DFT results

BAl3N3P in Amm2 by AFQMC -> E_coh per atom 5.411 eV per atom